When O replacing C adjacent to a missing Si atom in 3C-silicon carbide [F-43m, #216] (3C polytype, charge +1, spin 3/2, about C3v symmetry, nucleus: Si with 4 C at 1.85 to 1.89 Å, 1.85 Å from the atom with the most spin, mean of 3 alike) is calculated with HSE06 (remark: a state with opposed spins is lower; not HSE06's ground state), the Voronoi spin population of the atom is 0.009 electrons, the site-projected net spin of s character (PAW sphere) is -0.004 electrons, the PAW-sphere p spin population of the atom is -0.009 electrons and the integrated d spin density inside the atomic PAW sphere is 0.012 electrons.

When an In atom (with a share of the trapped electrons; neighbours O at 2.06, 2.17, 2.24 and 2.43 Å; nearest metal Ga at 2.57 Å; 4.96 Å from the defect) at an O vacancy holding one H (charge -1; as H on metal; the missing O was bonded to 2 Ga and 1 Zn; nearest metals Zn at 1.9 Å, Ga at 2.0 Å, Ga at 2.7 Å, Ga at 3.2 Å and In at 3.4 Å) in amorphous phase of In-Ga-Zn-O with 1:3:2 cation stoichiometry is calculated with LAK ΔSCF on r2SCAN geometries (remark: not checked against measurements; a learned potential made the glass; metals trap two of the electrons, and in HSE06 such forms are almost never as stable as charge +1; without the cell's charged background, about 0.2 eV higher per unit of positive charge), the In 3d XPS binding energy shift vs. the mean over In atoms in the defect-free film is -0.50 eV.

We ran PBE0-D3(BJ)/SMD//B3LYP-D4 with no outer waters on the aqueous conversion of [GeF3(OH)2]⁻ (trigonal bipyramidal, singlet) to [GeF3(OH)2(H2O)]⁻ (octahedral, singlet) (equation balanced using liquid H2O) (remark: not checked against measurements) and found that its ΔG⦵ at 25 °C is 29.9 kJ mol⁻¹.

When [CoF2(OH)(H2O)3] in water (oct., spin mult. 1) is calculated with ωB97M-V/SMD//B3LYP-D4 with no outer waters (remark: a closed shell was kept, though an open one is lower), the highest occupied molecular orbital (HOMO) energy is -10.213 eV, the LUMO level (possibly a diffuse orbital) is 0.158 eV, the implicit solvation energy is -151.5 kJ mol⁻¹ and the electric dipole moment is 6.07 D.